With r²SCAN+rVV10 with HSE06 band edges, we obtain for P42/mnm TiO2(100) on C2/m Ga2O3(100) a valence band offset ΔEv (positive if lower in Ga2O3) of 0.26 eV and a conduction band offset ΔEc (positive if lower in Ga2O3) of -0.53 eV.